Computed values

We ran DFT-LDA on Ca2YO3 (space group P-3m1) (remark: doubtful: it includes the strain energy of another functional's geometry) and found that its formation energy per atom is -3.3 eV atom⁻¹.

When Ge8Si7C (space group R3m) is calculated with r²SCAN, the formation energy per atom is 0.2 eV atom⁻¹.

When Mn5B2Sn (space group I4/mcm, No. 140) is calculated with r²SCAN (remark: doubtful: it includes the strain energy of another functional's geometry), the formation energy per atom is -0.1 eV atom⁻¹.

When MnCo3Fe4 (space group I4/mmm, No. 139) is calculated with MACE-MPA-0 (machine-learned potential), the formation energy per atom is 0.0 eV atom⁻¹.

We ran HSE on ordered NaMg0.5Hg0.5F3 (space group R3, No. 146) (ordering with R3 symmetry, 46% of pairs unlike) and found that its formation energy per atom is -2.7 eV atom⁻¹.

When WHf4C2N3 (space group I4mm, No. 107) is calculated with GGA-PBEsol, the formation energy per atom is -1.3 eV atom⁻¹.

When C3H3ClN2O3 (space group P21/m) is calculated with r2SCAN+D3(BJ), the formation energy per atom is -0.1 eV atom⁻¹.

We ran GGA-PBEsol on Ti3Al4O12 (space group R-3, No. 148) and found that its formation energy per atom is -3.1 eV atom⁻¹.